When tetragonal Pb2SnTiO6 [P4/mmm] is calculated with DFT-r2SCAN (remark: doubtful), the hole conductivity effective mass (directional harmonic mean) is 0.530 m_e.

When theta-alumina (+4.5% [010]/[100] shear strain) is calculated with DFT (LDA) (remark: doubtful), the hole conductivity effective mass (directional harmonic mean) is 4.036 m_e.

When monoclinic TaSbS5 [Pm] is calculated with DFT-PBE (remark: doubtful), the hole conductivity effective mass (directional harmonic mean) is 1.606 m_e.

When trigonal Al3P2As [P3m1] is calculated with revPBE, the hole conductivity effective mass (directional harmonic mean) is 0.318 m_e.

We ran GLLB-SC on ilmenite NaSbO3 [R-3] (remark: doubtful) and found that its hole conductivity effective mass (directional harmonic mean) is 5.581 m_e.

When MgHfSi2O7 [C2] is calculated with LAK, the hole conductivity effective mass (directional harmonic mean) is 2.651 m_e.

We ran DFT (LDA) on orthorhombic HfSnGe2O8 [Cmm2] (+2.4% (010) biaxial strain, out-of-plane dimension fixed) and found that its hole conductivity effective mass (directional harmonic mean) is 1.690 m_e.

When triclinic YLaSiGeO7 [P1] (biaxial ε∥ = +1.2%, (010) plane) is calculated with DFT-r2SCAN (remark: doubtful), the hole conductivity effective mass (directional harmonic mean) is 2.569 m_e.

When LiAlTi2O6 [Pmm2] is calculated with LAK (remark: doubtful: the cells may differ in a second way, such as a distortion that only some of them made, so their differences needn't come from the stated change), the hole conductivity effective mass (directional harmonic mean) is 3.521 m_e.

When orthorhombic ordered W0.5Mo0.5O3 [Amm2] is calculated with DFT-r2SCAN (remark: doubtful), the hole conductivity effective mass (directional harmonic mean) is 1.694 m_e.

We ran DFT-r2SCAN on tetragonal ordered Ba0.5Ca0.5WO4 [I-4] (under 15 GPa) and found that its hole conductivity effective mass (directional harmonic mean) is 1.662 m_e.

When tetragonal LuPb2NbO6 [P4/mmm] is calculated with DFT-PBEsol (remark: doubtful), the hole conductivity effective mass (directional harmonic mean) is 0.798 m_e.

When monoclinic Sc2YAlO6 [Cm] is calculated with DFT-PBE (remark: doubtful), the hole conductivity effective mass (directional harmonic mean) is 1.232 m_e.

We ran PBE+D3(BJ) on orthorhombic ordered W0.75Mo0.25Se2 [Imm2] (biaxial ε∥ = -2.25%, (010) plane) (remark: doubtful) and found that its hole conductivity effective mass (directional harmonic mean) is 1.034 m_e.

We ran DFT-r2SCAN on cubic zinc oxide [F-43m] (+5.4% [001]/[110] shear strain) and found that its hole conductivity effective mass (directional harmonic mean) is 0.552 m_e, its energy relative to the unstrained structure is 7.328 meV atom⁻¹ and its shear stress is 3.646 GPa. As measured, unstrained ZnO (P63mc) has a hole mass of 0.59 m_e (overall value).

We ran PBE+D3(BJ) on tetragonal barium tetrafluorostannate (biaxial ε∥ = -1.6%, (001) plane) and found that its hole conductivity effective mass (directional harmonic mean) is 2.148 m_e, its energy relative to the unstrained structure is 2.061 meV atom⁻¹ and its mean in-plane normal stress in the tension-positive convention is -1.108 GPa.

We ran GFN1-xTB (tight binding) on orthorhombic ordered W0.25Mo0.75S2 [Imm2] (+1.6% (010) biaxial strain, out-of-plane dimension fixed) (remark: doubtful: it relaxed to a cell whose proportions differ from the given one's by over 8%) and found that its hole conductivity effective mass (directional harmonic mean) is 0.909 m_e, its energy relative to the unstrained structure is 5.581 meV atom⁻¹ and its mean in-plane normal stress in the tension-positive convention is 3.077 GPa.

We ran mBJ on tetragonal YIn4N5 [I4/m] (biaxial ε∥ = -1.5%, (001) plane) and found that its hole conductivity effective mass (directional harmonic mean) is 0.800 m_e.

We ran DFT-PBE on tetragonal Cd2ZnSe3 [I-4m2] (+3% (001) biaxial strain, out-of-plane dimension fixed) and found that its hole conductivity effective mass (directional harmonic mean) is 0.143 m_e, its energy relative to the unstrained structure is 13.73 meV atom⁻¹ and its mean in-plane normal stress in the tension-positive convention is 2.696 GPa.

We ran revPBE+D3 on ZnSnS3 [P3m1] (started as P3m1) and found that its hole conductivity effective mass (directional harmonic mean) is 0.414 m_e.

We ran r²SCAN+rVV10 on rhombohedral K2LiLuCl6 [R-3m] and found that its hole conductivity effective mass (directional harmonic mean) is 1.604 m_e.

We ran DFT-PBE on monoclinic ordered Sn0.5Ge0.5Si2N4 [Pm] (biaxial ε∥ = +3%, (001) plane) and found that its hole conductivity effective mass (directional harmonic mean) is 1.164 m_e and its mean in-plane normal stress in the tension-positive convention is 9.293 GPa.

We ran GLLB-SC on rhombohedral GaAlO3 [R3] (biaxial ε∥ = +2.25%, (0001) plane) (remark: doubtful) and found that its hole conductivity effective mass (directional harmonic mean) is 1.246 m_e.

When cubic Hf4CoIr3Sb4 [P-43m] (-1.5% axial strain in the [111] direction) is calculated with DFT-PBEsol, the hole conductivity effective mass (directional harmonic mean) is 0.341 m_e, the energy relative to the unstrained structure is 3.015 meV atom⁻¹ and the uniaxial stress (tension positive) is -3.217 GPa.